Simulation summary

| Formula | Space group | experimental value | Functional | Remark | Result |
|---|---|---|---|---|---|
| WMo7N8 | P-6m2 | - | SevenNet-l3i5 (machine-learned potential) | - | elastic stiffness coefficient c44 100.7 GPa |
| Ga1 Sb1 V1 | P3₁12 | - | PET-OMat-S (machine-learned potential) | - | elastic stiffness coefficient c44 76.05 GPa |
| sodium niobate | R3c | - | SevenNet-l3i5+D3(BJ) (machine-learned potential) | - | elastic stiffness coefficient c44 30.75 GPa; Poisson's ratio from the Hill-averaged bulk and shear moduli 0.336; longitudinal wave velocity of the polycrystalline aggregate 6.050 km/s; polycrystalline shear wave velocity 3.004 km/s; θD from elastic constants 435.6 K |
| MoSeTe | P63mc | - | MACE-MPA-0+D3(BJ) (machine-learned potential) | - | elastic stiffness coefficient c44 13.03 GPa |
| In2 P1 Sb1 | P3m1 | - | MACE-MPA-0 (machine-learned potential) | - | elastic stiffness coefficient c44 17.93 GPa; Poisson's ratio from the Hill-averaged bulk and shear moduli 0.326; empirical-model Hv 2.958 GPa; longitudinal wave velocity of the polycrystalline aggregate 3.862 km/s; polycrystalline shear wave velocity 1.961 km/s; θD from elastic constants 207.9 K |
| Ba2 O6 Sn1 Ti1 | P4/mmm | - | GGA-PBEsol | - | elastic stiffness coefficient c44 109.4 GPa |
| calcium molybdate | I4₁/a | C44 = 36.91 GPa (single crystal), Poisson's ratio = 0.29, longitudinal speed of sound = 5.634 km/s (293 K, Hill average from single-crystal elastic constants), transverse speed of sound = 3.066 km/s (tetragonal, single crystal, 298 K, Hill average of single-crystal constants, adiabatic, ultrasonic pulse), Debye temperature = 432.8 K (298 K, from elastic constants, Hill average from single-crystal elastic constants, ultrasonic pulse) | LDA | - | elastic stiffness coefficient c44 36.03 GPa; Poisson's ratio from the Hill-averaged bulk and shear moduli 0.323; longitudinal wave velocity of the polycrystalline aggregate 5.660 km/s; polycrystalline shear wave velocity 2.896 km/s; θD from elastic constants 420.1 K |
| Al1 Ga1 In1 N3 | P3m1 | - | PET-OMAD-S (machine-learned potential) | - | elastic stiffness coefficient c44 64.64 GPa; Poisson's ratio from the Hill-averaged bulk and shear moduli 0.294; empirical-model Hv 11.85 GPa; longitudinal wave velocity of the polycrystalline aggregate 6.895 km/s; polycrystalline shear wave velocity 3.723 km/s; θD from elastic constants 534.5 K |
| Cu6 Ni1 Pt1 | P-6m2 | - | PET-OMat-S (machine-learned potential) | - | elastic stiffness coefficient c44 40.62 GPa; highest zone-center phonon frequency of the computed cell 242.8 cm⁻¹; Poisson's ratio from the Hill-averaged bulk and shear moduli 0.357; longitudinal wave velocity of the polycrystalline aggregate 4.599 km/s; polycrystalline shear wave velocity 2.170 km/s; θD from elastic constants 315.4 K |
| C2 Ge1 Si2 Sn1 | I-4m2 | - | MACE-MPA-0 (machine-learned potential) | doubtful: it relaxed to a cell whose proportions differ from the given one's by over 8% | elastic stiffness coefficient c44 58.78 GPa; Poisson's ratio from the Hill-averaged bulk and shear moduli 0.321; empirical-model Hv 7.074 GPa; longitudinal wave velocity of the polycrystalline aggregate 6.104 km/s; polycrystalline shear wave velocity 3.135 km/s; θD from elastic constants 416.9 K |
| Al1 Cu2 Ti1 | P4mm | - | PET-OMAD-S (machine-learned potential) | - | elastic stiffness coefficient c44 96.51 GPa; Poisson's ratio from the Hill-averaged bulk and shear moduli 0.371; longitudinal wave velocity of the polycrystalline aggregate 5.290 km/s; polycrystalline shear wave velocity 2.395 km/s; θD from elastic constants 338.4 K |
| Al1 As1 In1 Sb1 | P3m1 | - | PET-OMat-S+D3(BJ) (machine-learned potential) | - | elastic stiffness coefficient c44 20.30 GPa; Poisson's ratio from the Hill-averaged bulk and shear moduli 0.296; longitudinal wave velocity of the polycrystalline aggregate 4.217 km/s; polycrystalline shear wave velocity 2.272 km/s; θD from elastic constants 246.4 K |
| FeCu | P4/mmm | - | EAM (force field) | - | elastic stiffness coefficient c44 68.37 GPa; Poisson's ratio from the Hill-averaged bulk and shear moduli 0.373; longitudinal wave velocity of the polycrystalline aggregate 4.502 km/s; polycrystalline shear wave velocity 2.027 km/s; θD from elastic constants 297.3 K |
| VWSi | P-62m | - | PET-OMat-S (machine-learned potential) | - | elastic stiffness coefficient c44 93.10 GPa; highest zone-center phonon frequency of the computed cell 483.3 cm⁻¹; Poisson's ratio from the Hill-averaged bulk and shear moduli 0.309; longitudinal wave velocity of the polycrystalline aggregate 5.784 km/s; polycrystalline shear wave velocity 3.039 km/s; θD from elastic constants 417.5 K |
| YVAl6 | I4mm | - | PET-OMat-S (machine-learned potential) | - | elastic stiffness coefficient c44 66.15 GPa; Poisson's ratio from the Hill-averaged bulk and shear moduli 0.226; longitudinal wave velocity of the polycrystalline aggregate 6.770 km/s; polycrystalline shear wave velocity 4.027 km/s; θD from elastic constants 514.5 K |
| Hg2 S5 Se1 Te4 Zn8 | R3m | - | Stillinger-Weber (force field) | - | elastic stiffness coefficient c44 22.43 GPa; highest zone-center phonon frequency of the computed cell 440.8 cm⁻¹ |